Calculated properties

| formula | symmetry | case | method | remark | result |
|---|---|---|---|---|---|
| BrNZr | #166 | missing Zr atom | r²SCAN+rVV10 with HSE06 band edges | - | number of unpaired electrons in the +2 charge state 0.00; number of unpaired electrons in the -2 charge state 0.00; number of unpaired electrons in the -3 charge state 1; number of unpaired electrons in the -4 charge state 0.00 |
| Ca₆K₂O₁₅Si₄ | #13 | K-on-Ca antisite, site 2e at 0 0.7 0.25 | r²SCAN with HSE06 band edges | further charges may be stable | number of unpaired electrons in the 0 charge state 1; number of unpaired electrons in the -1 charge state 0.00 |
| SrIn2Se4 | Fddd | Li on Sr's site, site 16f at 0.12 0.37 0.12 | r²SCAN+rVV10 with HSE06 band edges | further charges may be stable | number of unpaired electrons in the 0 charge state 1; number of unpaired electrons in the -1 charge state 0.00 |
| beta-Ga2Se3 | Cc | Se on Ga's site, site 4a at 0.03 0.25 0.5 | r²SCAN with HSE06 band edges | - | number of unpaired electrons in the +3 charge state 0.00; number of unpaired electrons in the +1 charge state 0.00; number of unpaired electrons in the 0 charge state 1; number of unpaired electrons in the -1 charge state 0.00; number of unpaired electrons in the -2 charge state 1; number of unpaired electrons in the -3 charge state 0.00 |